Calculated properties

Task: estimate the PET-OMAD-S (machine-learned potential) result for the (100) Au2BaSbSn surface (I-4m2, tetragonal) (thickness t = 9.4 Å).
Answer: surface energy 0.62 J/m²

Task: estimate the r²SCAN result for the (10-11) surface of CaZn2P2 (P-3m1) (6.1 Å film).
Answer: surface energy 1.04 J/m²

Q: What does GGA-PBEsol give for the (010) B4Ti3 surface (Immm, orthorhombic) (thickness t = 8.1 Å)?
A: The surface energy is 3.90 J/m².

Task: estimate the BLYP result for the (010) In3Ni7 surface (C2/m, monoclinic) (thickness t = 7.6 Å) (remark: doubtful: it includes the strain energy of another functional's geometry).
Answer: surface energy 1.00 J/m²

Q: What does r²SCAN give for the (001) AlBTa surface (Cmcm, orthorhombic) (thickness t = 6.2 Å)?
A: The surface energy is 2.58 J/m².

Q: What does GAM give for the (11-20) CGaV2 surface (P6_3/mmc, hexagonal) (thickness t = 5.8 Å) (remark: doubtful: it includes the strain energy of another functional's geometry)?
A: The surface energy is 2.77 J/m².

Task: estimate the GGA-PBEsol result for the (001) Fe2Pt surface (I4_1/amd, tetragonal) (thickness t = 22.6 Å).
Answer: surface energy 2.24 J/m²

Task: estimate the HSE result for the (100) Ge2La2OY2 surface (I4/mmm, tetragonal) (thickness t = 11.3 Å) (remark: doubtful: it includes the strain energy of another functional's geometry).
Answer: surface energy 1.07 J/m²